Mo(110) slab with a p(2×1) array of O adatoms in threefold-coordinated hollows (½ monolayer), surface Mo atom (bonded to O and 10 Mo, and to N of the adsorbate; 1.0 Å below the adsorbate-free surface's top heavy atom) beside intact adsorbed SiMe2(NMe2)2, at a coverage of 0.89/nm² by r²SCAN+rVV10 -> bond length Mo-O 2.13 Å, shortest bond length Mo-Mo 2.55 Å, longest bond length Mo-Mo 3.29 Å, bond length Mo-N (to the adsorbate) 2.35 Å